## otherwise unpassivated GaSb(110) surface, reaction C2H5* → C2H5(g) (desorption of a radical) at a surface Ga atom, nothing adsorbed on one neighboring Sb, simulation cell of 1.58 nm²
r2SCAN+rVV10 results
pre-cleavage Ga-C bond length: 1.99 Å